| Compound | Space group | Case | Theory | Result |
|---|---|---|---|---|
| AgCrTe<sub>2</sub> | R3m | - | LDA (VWN) | maximum site-projected spin moment 3.071 μB |
| Ge4SSe3 | Pmm2 | - | rev-vdW-DF2 | unit-cell parameter a 3.980 Å; unit-cell parameter b 4.016 Å; lattice constant c 11.25 Å; mass per unit volume 5.168 g cm⁻³; mean NN distance 2.496 Å; minimum first-shell distance around Ge 2.380 Å |
| Na<sub>4</sub>Rh<sub>2</sub>HgSi | R3m | - | optB88-vdW | ΔE<sub>f</sub> -0.08 eV atom⁻¹ |
| TiSi2O6 | C2 | on the lattice of Si2GeO6 | GGA-PBEsol | lowest zone-center optical phonon frequency (negative if imaginary) 120.7 1/cm; ε<sub>∞</sub> (isotropic average) 3.072; long-wavelength refractive index n<sub>∞</sub> averaged over polarisation directions 1.753 |